GGA-PBEsol gives the band of the C-C stretch of CH3 bonded to C (mixed with the rock of CH3 bonded to C; the higher in wavenumber of 2 such; 2 modes per cell) at the reacting site after the step O-H* + O-Hf(NEtMe)3* → (O)2Hf(NEtMe)2* + HNEtMe (earlier: Hf(NEtMe)4 binds at O-H and loses NEtMe as HNEtMe) on amorphous SiO2 surface model (OH coverage = 4.1 nm⁻²) (A_cell = 1.5 nm²) (remark: such values missed their lab check in r2SCAN+rVV10; one small patch, and a learned potential made the glass; the product may have lower forms) an intensity-weighted band center in the harmonic approximation of 1048 1/cm.
GGA-PBEsol gives the band of the up-and-down vibration of H bonded to three Mo (mixed with the in-plane vibration of H bonded to three Mo; one mode per cell) at the reacting site before the step C5H5* + H* → CpH (earlier: CpH dissociates at a bond to H) on adsorbate-free Mo(110) (A_cell = 1.1 nm²) (remark: such values missed their lab check in r2SCAN+rVV10) an ω_harm of 1150 1/cm.
GGA-PBEsol predicts that the band of the N-H stretch of hydrogen-bonded NH bonded to two Si (one mode per cell) at the reacting site after the step O-H* + HfCl4 → O-HfCl3* + HCl on (0001)-oriented β-Si3N4 with 6.0 OH and 6.0 NH surface species per nm² (A_cell = 1.5 nm²) (remark: such values missed their lab check in r2SCAN+rVV10; the product may have lower forms) has an ω_harm of 3361 1/cm.
r²SCAN+rVV10 gives the band of the umbrella of GeH3 bonded to Ge (mixed with the umbrella of GeH3 bonded to Si; one mode per cell) at the reacting site after the step Ge2H6(g) → GeH3* + GeH3* (at two bonded surface atoms (bare Si and bare Ge)) on otherwise H-passivated (110) surface of Si (A_cell = 1.3 nm²) (remark: the product may have lower forms) an ω_harm of 768 1/cm and a harmonic wavenumber with deuterium substituted for hydrogen of 551 1/cm.
HSE06-D3(BJ) predicts that the band of the bend of NH bonded to Al and Hf (mixed with the Al-N stretch of NH2 bonded to Al; the lower in wavenumber of 2 such; one mode per cell) at the reacting site after the step N-H* + HfCl4 → N-HfCl3* + HCl on AlN(10-10) slab with a single H adsorbed on every top-layer N and a single NH2 on every top-layer Al (A_cell = 0.9 nm²) (remark: the product may have lower forms) has an ω_harm of 767 1/cm.
r²SCAN predicts that Si on In's site next to interstitial O in bixbyite In2O3 in Ia-3 (charge +1, C1 symmetry, local vibrational mode: the 5th highest of 5 found about its light atoms) (remark: its lab check passed, but had no case like this; may lie within the host's longitudinal optical band) has a harmonic vibrational wavenumber of 640 1/cm, a wavenumber ν̃ in the harmonic approximation (Si-30 replacing Si-28 on the defect's Si site) of 639 1/cm and an ω_harm (¹⁶O→¹⁸O at defect O) of 637 1/cm.
RPBE at r²SCAN's lattice predicts that the Si–Cu complex (Si_Ga–Cu_Ga) in zincblende gallium arsenide in No. 216 (charge -1, Cs symmetry, local vibrational mode: the 2nd highest of 3) has a harmonic frequency calculated in the 64-atom host supercell with one k-point of 364 1/cm.
rev-vdW-DF2 gives the band of the antisymmetric N-C stretch of CH3 bonded to N (mixed with the rock of CH3 bonded to N; the higher in wavenumber of 2 such; one mode per cell) at the reacting site before the step NMe2* + H* → HNMe2 (earlier: HNMe2 dissociates at a bond to H) on adsorbate-free Rh(111) (A_cell = 1.0 nm²) (remark: such values missed their lab check in r2SCAN+rVV10) an ω_harm of 1106 1/cm.
r²SCAN predicts that the Re–C complex (Re_Mo–C_S) in molybdenite (molybdenum disulphide) in No. 194 (2H polytype, at the measured lattice, charge -1, Cs symmetry, local vibrational mode: the highest of 3, mainly a stretch of Re-C) has a harmonic vibrational wavenumber of 633 1/cm and a harmonic frequency with ¹³C substituted for ¹²C at the defect C atom of 609 1/cm.
RPBE at r²SCAN's lattice predicts that the Mg–C complex (Mg_Al–C_Al) in alpha-aluminum oxide in No. 167 (charge -1, C1 symmetry, local vibrational mode: the 2nd highest of 2) (remark: its lab check passed, but had no case like this) has a harmonic vibrational wavenumber of 1022 1/cm.
RPBE at r²SCAN's lattice gives the O–Ga complex (O_i–Ga_Si) in 4H-silicon carbide in No. 186 (4H polytype, charge 0, Cs symmetry, local vibrational mode: the highest of 2, mainly a stretch of C-O) a harmonic vibrational wavenumber of 1259 1/cm.
GGA-PBEsol gives the band of the symmetric Si-Cl stretch of Cl bonded to Si (mixed with the skeletal bend at Si bonded to two Cl, O and Si; Si-Si stretch of Si bonded to three Cl and Si; the 3rd highest in wavenumber of 3 such; one mode per cell) at the reacting site after the step O-H* + Si2Cl6 → O-Si(SiCl3)Cl2* + HCl (SiCl3 = trichlorosilyl) on amorphous InGaZnO4 surface model (OH coverage = 6.9 nm⁻²) (A_cell = 1.2 nm²) (remark: such values missed their lab check in r2SCAN+rVV10; one small patch, and a learned potential made the glass; the product may have lower forms) an ω_harm of 340 1/cm.
r²SCAN gives the N–Be complex (N_P–Be_In) in zincblende indium phosphide in No. 216 (charge +2, Cs symmetry, local vibrational mode: the 2nd highest of 9 found about its light atoms) a harmonic vibrational wavenumber of 762 1/cm, a harmonic frequency calculated in the 64-atom host supercell with one k-point of 766 1/cm and a ν̃_harm (¹⁴N → ¹⁵N at the defect's N) of 755 1/cm.
r²SCAN+rVV10 gives a gain peak (mostly the antisymmetric C-H stretch of CH3 bonded to N; the higher in wavenumber of 2 such) in the infrared difference spectrum (after less before, reacting groups only, field normal to the surface, 20 cm-1 line width) of the step Ti(NMe2)4 → Ti(NMe2)3* + NMe2* on adsorbate-free Ru(0001) (A_cell = 1.0 nm²) (remark: such values missed their lab check in r2SCAN+rVV10; the product may have lower forms) an ω_harm of 3035 1/cm.
r²SCAN gives a vacancy of Ti next to interstitial H in rutile TiO2 in P42/mnm (charge -3, Cs symmetry, local vibrational mode: the highest of 2, mainly a stretch of O-H) (remark: the perfect host has unstable modes in r2SCAN) a harmonic vibrational wavenumber of 3605 1/cm, a wavenumber ν̃ in the harmonic approximation for ²H on the defect's H site of 2623 1/cm and a harmonic frequency ω with an O atom 0.97 Å away from the defect's H labeled as ¹⁸O instead of ¹⁶O of 3594 1/cm.
GGA-PBEsol predicts that the band of the symmetric Hf-O stretch of OH bonded to two Hf (mixed with the bend of OH bonded to two Hf; Hf-O stretch of OH bonded to two Hf; 2 modes per cell) at the reacting site after the step O-H* + HfBr4 → O-HfBr3* + HBr on hydroxylated (-111) surface of monoclinic HfO2 with 2.3 terminal OH/nm² and 2.3 bridging OH/nm² (A_cell = 1.3 nm²) (remark: such values missed their lab check in r2SCAN+rVV10; the product may have lower forms; less sure, as it couples to atoms that were held) has an intensity-weighted band center in the harmonic approximation of 480 1/cm.